crystal & symmetry & case & functional & result & measured \\
\hline
NaCaIrH$_6$ & F$\bar{4}$3m & - & PBEsol & formation enthalpy -0.59 eV atom⁻¹ & - \\
NaPbTlBr6 & P312 & - & r2SCAN & volume 34.2 Å3/atom & - \\
MgPbSi2Sb4 & I-4 & on the lattice of MgCdSi2Sb4 & LDA & electronic density of states near the Fermi level (within about 0.2 eV) 0.416 states/eV per atom & - \\
NbVN & P31m & - & r2SCAN & a 5.102 angstrom; unit-cell edge length c 4.764 angstrom; density ρ 7.323 g cm⁻³; nearest-neighbor distance averaged over all atoms 2.052 angstrom & - \\
TaAl$_3$ (tantalum trialuminide) & P4/mmm & - & PBEsol & stiffness matrix element C13 45.53 GPa; stiffness matrix element C33 210.6 GPa; stiffness matrix element C44 37.01 GPa; isotropic Poisson ratio (VRH) 0.328; polycrystalline P-wave velocity 5.117 km/s; transverse acoustic velocity v$_T$ in polycrystalline form 2.587 km/s & - \\
CsK3H4S4 & R3m & - & r2SCAN & calculated band gap E$_g$ 3.62 eV & - \\
Ge$_3$N$_4$ (germanium nitride) & P31c & - & PBEsol0 & calculated band gap E$_g$ 4.53 eV & - \\
rhombohedral bismuth selenide & R$\bar{3}$m & +2.4% [11$\bar{2}$0] uniaxial strain, lateral dimensions fixed & HSE06+D3(BJ) & calculated band gap E$_g$ 0.57 eV & unstrained Bi2Se3 (tetradymite, R-3m): band gap = 0.27 eV (298 K) \\